r2SCAN+D3(BJ) run on tetragonal AgH4WNS4 in I-4, No. 82, Se incorporated on the N sublattice, site fraction 1/4 finished: avg. dopant–NN distance (4 neighbors) = 1.852 angstrom, ΔV_atom/V_atom = 2.750 %
DFT-HSE06 run on orthorhombic Sr4SiGeO8 in F222, No. 22 finished: crystal density = 4.383 g/cm³, avg. NN distance rNN = 1.925 angstrom, length of lattice vector a = 6.508 angstrom, b lattice parameter = 10.37 angstrom, cell parameter along the c axis = 13.01 angstrom, average distance from Ge to its 4 nearest neighbors = 1.757 angstrom